{"compound": "GeH2Br2", "space_group": "C2/m, No. 12", "method": "r2SCAN+rVV10", "remark": "doubtful", "lattice constant c [Å]": 8.927}
{"compound": "CrNi2Ga", "space_group": "P4/mmm", "method": "MACE-MPA-0 (machine-learned potential)", "C44 [GPa]": 91.17, "VRH Poisson's ratio": 0.329, "longitudinal sound speed in the polycrystalline material [km/s]": 5.284, "transverse acoustic velocity v_T in polycrystalline form [km/s]": 2.665, "Debye temperature from elastic constants [K]": 384.3}